DFT results

Gd2W4O15 (space group P-1); hybrid DFT (HSE06); computed direct gap E_g^dir: 5.19 eV; computed electronic band gap E_g with SOC included: 5.11 eV
La4RhInGe4 (space group C2/m); hybrid DFT (HSE06); computed VBM–CBM gap: 0.0 eV